First-principles data

[mBJ] strontium tin oxide (SrSnO₃) (Imma, no. 74), -1% (100) biaxial strain: electron effective mass m* = 0.37 m₀
[r2SCAN+D3(BJ)] Zr₂I₅F (Amm2, no. 38): V/N = 37.7 Å³/atom